trigonal HgN2Sn (No. 156), (11-20) slab, 7.1 Å thin film; DFT (PBEsol); electron affinity χ: 5.20 eV